Computed values

compound  case  method  remark  E(solute at its most stable site on either fracture surface) − E(solute on a substitutional site in bulk Mo) [eV]
Ti at the [001] Σ13 (510) symmetric tilt grain boundary in bcc Mo  0.76 nm² per solute atom  r2SCAN meta-GGA  not checked against measurements  -0.22